formula & symmetry & method & remark & result \\
\hline
Ba10Ge7O3 & P-6m2, hexagonal & r2SCAN & - & ratio of the two largest principal plasma energies (smaller/larger) 0.28; solar-weighted absorptance of a planar surface 66 %; visible light transmission (VLT) at 10 nm film thickness 46 %; plasmonic quality factor −ε_1/ε_2 at 633 nm 0.00; reflectance R at λ = 633 nm 29 %; reflectance difference between polarizations at 633 nm 10 points \\
Na4CaPd & Cmcm, orthorhombic & r2SCAN & - & ratio of the two largest principal plasma energies (smaller/larger) 0.87; solar-weighted absorptance of a planar surface 19 %; visible light transmission (VLT) at 10 nm film thickness 70 %; plasmonic quality factor −ε_1/ε_2 at 633 nm 2.95; reflectance R at λ = 633 nm 82 %; reflectance difference between polarizations at 633 nm 7 points \\
Ta3W2 & I4/mmm, tetragonal & r²SCAN+rVV10 & - & ratio of the two largest principal plasma energies (smaller/larger) 1; solar-weighted absorptance of a planar surface 36 %; visible light transmission (VLT) at 10 nm film thickness 22 %; plasmonic quality factor −ε_1/ε_2 at 633 nm 0.00; reflectance R at λ = 633 nm 53 %; reflectance difference between polarizations at 633 nm 1 points \\
Cr2Al4SiB2 & Cmmm, orthorhombic & r2SCAN & - & ratio of the two largest principal plasma energies (smaller/larger) 0.96; solar-weighted absorptance of a planar surface 25 %; visible light transmission (VLT) at 10 nm film thickness 14 %; plasmonic quality factor −ε_1/ε_2 at 633 nm 0.63; reflectance R at λ = 633 nm 73 %; reflectance difference between polarizations at 633 nm 9 points \\
Ba15O14 & R-3m, rhombohedral & r2SCAN & - & ratio of the two largest principal plasma energies (smaller/larger) 1; solar-weighted absorptance of a planar surface 88 %; plasmonic quality factor −ε_1/ε_2 at 1550 nm 0.00; reflectance R at λ = 1550 nm 18 %; reflectance difference between polarizations at 1550 nm 7 points \\
CsAu2 & Immm, orthorhombic & r2SCAN & - & ratio of the two largest principal plasma energies (smaller/larger) 0.86; solar-weighted absorptance of a planar surface 54 %; plasmonic quality factor −ε_1/ε_2 at 1550 nm 2.48; reflectance R at λ = 1550 nm 70 %; reflectance difference between polarizations at 1550 nm 69 points \\
Mg2Al3Si5 & P4/mmm, tetragonal & r2SCAN & - & ratio of the two largest principal plasma energies (smaller/larger) 1; solar-weighted absorptance of a planar surface 16 %; visible light transmission (VLT) at 10 nm film thickness 13 %; plasmonic quality factor −ε_1/ε_2 at 250 nm 4.46; reflectance R at λ = 250 nm 89 %; reflectance difference between polarizations at 250 nm 4 points \\
C14 MgZn2 & - & r2SCAN & - & ratio of the two largest principal plasma energies (smaller/larger) 1; solar-weighted absorptance of a planar surface 23 %; visible light transmission (VLT) at 10 nm film thickness 10 %; plasmonic quality factor −ε_1/ε_2 at 800 nm 0.35; reflectance R at λ = 800 nm 74 %; reflectance difference between polarizations at 800 nm 8 points \\
InBi9Sb2 & P-3m1, trigonal & r²SCAN+rVV10 & - & ratio of the two largest principal plasma energies (smaller/larger) 0.94; solar-weighted absorptance of a planar surface 4 %; visible light transmission (VLT) at 10 nm film thickness 25 %; plasmonic quality factor −ε_1/ε_2 at 633 nm 8.04; reflectance R at λ = 633 nm 96 %; reflectance difference between polarizations at 633 nm 1 points \\
LaIrAs & I41md, tetragonal & r2SCAN & - & ratio of the two largest principal plasma energies (smaller/larger) 1; solar-weighted absorptance of a planar surface 51 %; visible light transmission (VLT) at 10 nm film thickness 27 %; plasmonic quality factor −ε_1/ε_2 at 633 nm 0.00; reflectance R at λ = 633 nm 49 %; reflectance difference between polarizations at 633 nm 4 points \\
Pt2ZnAlGeSi & Pnma, orthorhombic & r2SCAN & - & ratio of the two largest principal plasma energies (smaller/larger) 0.85; solar-weighted absorptance of a planar surface 28 %; visible light transmission (VLT) at 10 nm film thickness 53 %; plasmonic quality factor −ε_1/ε_2 at 800 nm 2.45; reflectance R at λ = 800 nm 86 %; reflectance difference between polarizations at 800 nm 4 points \\
Sr2Te5Cl2 & P21/c, monoclinic & r2SCAN & - & ratio of the two largest principal plasma energies (smaller/larger) 1; solar-weighted absorptance of a planar surface 37 %; visible light transmission (VLT) at 10 nm film thickness 68 %; plasmonic quality factor −ε_1/ε_2 at 633 nm 3.08; reflectance R at λ = 633 nm 65 %; reflectance difference between polarizations at 633 nm 73 points \\
L12 ZrIr3 & Pm-3m, cubic & r2SCAN & - & ratio of the two largest principal plasma energies (smaller/larger) 1; solar-weighted absorptance of a planar surface 39 %; visible light transmission (VLT) at 10 nm film thickness 23 %; plasmonic quality factor −ε_1/ε_2 at 633 nm 0.00; reflectance R at λ = 633 nm 53 %; reflectance difference between polarizations at 633 nm 0 points \\
Sc4NiIr2 & R-3m & r2SCAN & - & ratio of the two largest principal plasma energies (smaller/larger) 1; solar-weighted absorptance of a planar surface 47 %; visible light transmission (VLT) at 10 nm film thickness 35 %; plasmonic quality factor −ε_1/ε_2 at 800 nm 0.00; reflectance R at λ = 800 nm 57 %; reflectance difference between polarizations at 800 nm 1 points \\
PbBi6S4 & R-3m, rhombohedral & r2SCAN & only rough, in a semimetal & ratio of the two largest principal plasma energies (smaller/larger) 1 \\
Li2InAl & R-3m, rhombohedral & r2SCAN & - & ratio of the two largest principal plasma energies (smaller/larger) 1; solar-weighted absorptance of a planar surface 42 %; visible light transmission (VLT) at 10 nm film thickness 10 %; plasmonic quality factor −ε_1/ε_2 at 250 nm 2.39; reflectance R at λ = 250 nm 77 %; reflectance difference between polarizations at 250 nm 0 points \\
rocksalt tin arsenide & Fm-3m, cubic & r²SCAN+rVV10 & - & ratio of the two largest principal plasma energies (smaller/larger) 1; solar-weighted absorptance of a planar surface 25 %; visible light transmission (VLT) at 10 nm film thickness 8 %; plasmonic quality factor −ε_1/ε_2 at 633 nm 0.27; reflectance R at λ = 633 nm 74 %; reflectance difference between polarizations at 633 nm 0 points \\
Cu3Se4 & P-3m1 & r²SCAN+rVV10 & - & ratio of the two largest principal plasma energies (smaller/larger) 0.94; solar-weighted absorptance of a planar surface 45 %; visible light transmission (VLT) at 10 nm film thickness 42 %; plasmonic quality factor −ε_1/ε_2 at 633 nm 0.40; reflectance R at λ = 633 nm 47 %; reflectance difference between polarizations at 633 nm 30 points \\
Li6GeSbSeS & I4mm, tetragonal & r2SCAN & - & ratio of the two largest principal plasma energies (smaller/larger) 1; solar-weighted absorptance of a planar surface 46 %; visible light transmission (VLT) at 10 nm film thickness 75 %; plasmonic quality factor −ε_1/ε_2 at 633 nm 0.86; reflectance R at λ = 633 nm 55 %; reflectance difference between polarizations at 633 nm 52 points \\
Hf2Ta2CN3 & R-3m & r2SCAN & - & ratio of the two largest principal plasma energies (smaller/larger) 1; solar-weighted absorptance of a planar surface 22 %; visible light transmission (VLT) at 10 nm film thickness 37 %; plasmonic quality factor −ε_1/ε_2 at 532 nm 1.93; reflectance R at λ = 532 nm 79 %; reflectance difference between polarizations at 532 nm 6 points \\
Na2PdSn & F-43m, cubic & r²SCAN+rVV10 & - & ratio of the two largest principal plasma energies (smaller/larger) 1; solar-weighted absorptance of a planar surface 31 %; visible light transmission (VLT) at 10 nm film thickness 74 %; plasmonic quality factor −ε_1/ε_2 at 633 nm 2.61; reflectance R at λ = 633 nm 78 %; reflectance difference between polarizations at 633 nm 0 points \\
K6O & P-3m1 & r2SCAN & - & ratio of the two largest principal plasma energies (smaller/larger) 1; solar-weighted absorptance of a planar surface 27 %; visible light transmission (VLT) at 10 nm film thickness 94 %; plasmonic quality factor −ε_1/ε_2 at 633 nm 4.97; reflectance R at λ = 633 nm 83 %; reflectance difference between polarizations at 633 nm 0 points \\
Cu2ZnGeTe3S & Cm & r²SCAN+rVV10 & only rough, in a semimetal & ratio of the two largest principal plasma energies (smaller/larger) 0.68 \\
RhTe2 & C2/m & r2SCAN & - & ratio of the two largest principal plasma energies (smaller/larger) 0.85; solar-weighted absorptance of a planar surface 47 %; plasmonic quality factor −ε_1/ε_2 at 1064 nm 0.00; reflectance R at λ = 1064 nm 53 %; reflectance difference between polarizations at 1064 nm 9 points \\